Within HSE06+D3, Se<sub>2</sub>S (C2) is found to have a calculated E<sub>g</sub> of 2.5 eV.
N<sub>2</sub>IBrCl<sub>2</sub> (P-1) was studied in rVV10, where its calculated E<sub>g</sub> equals 1.1 eV.
Within DD-r2SCANH, LiNbO3-type MgTiO3 (R3c) (+2% uniaxial strain along [11-20]) is found to have a calculated E<sub>g</sub> of 5.8 eV. When unstrained MgTiO3 (geikielite, R-3) is measured, the band gap is 3.7 eV.
Within DFT-r2SCAN, TaCo<sub>5</sub> (Cmmm) is found to have a calculated E<sub>g</sub> of 0.0 eV.